DFT results

* hexagonal ordered Ba0.5Sr0.5O (P-6m2), 1:1 superlattice: DFT (PBEsol) bulk modulus 83 GPa
* Co2Ni2In2BiSb (Pm), 2 + 2 superlattice: r2SCAN meta-GGA mean distance from Bi to its 6 nearest neighbours 2.652 Å, mean distance from Sb to its 6 nearest neighbours 2.572 Å
* trigonal CVMo (P3m1), 1:1 superlattice: PET-MAD-S 1.6 (machine-learned potential) volume 11.6 Å³/atom
* SnAsSe3, sheet: rev-vdW-DF2 theoretical band gap 0.00 eV
* tetragonal ordered Mg0.5Cd0.5Se (I-42d): PET-OMat-S+D3(BJ) (machine-learned potential) energy of formation -0.89 eV/atom
* tetragonal Y2RuZnC (P4/mmm): r2SCAN meta-GGA energy of formation -0.51 eV/atom
* tetragonal KCuC2 (P4/mmm): PBEsol+D3 energy of formation 0.42 eV/atom
* Au8CuAgIn2 (Pmmm), 1 + 1 superlattice: HSE06 hybrid DFT theoretical band gap 0.00 eV